1. CaMnIn4Se8 [R3m], Si substituting for In (6-fold site), 1 in 8: r²SCAN substitution energy 1.7 eV
2. Hg4Sr3ZnO8 [R-3m]: r²SCAN energy of mixing from HgZnO2 and HgSrO2 in the R-3m structure 61.06 meV/atom